DFT results

| Crystal | Symmetry | Case | Method | Result |
|---|---|---|---|---|
| fluorite-type PtSn2 | Fm-3m | Ta substituting for Pt, 1 in 8 | SevenNet-0 (machine-learned potential) | substitutional energy 1.65 eV |
| ordered MgTe<sub>0.25</sub>S<sub>0.75</sub> | Cm | - | DFT (PBEsol) | total (electronic + ionic) dielectric constant 7.4 |
| MgPd2 | Pnma | - | rev-vdW-DF2 | computed E<sub>g</sub> 0.00 eV |
| PtPS | P2<sub>1</sub>3 | substitutional Cl on the S site, on 1 of 16 sublattice sites | hybrid DFT (HSE06) | density of states within about 0.4 eV of the Fermi energy 0.345 states/eV per atom |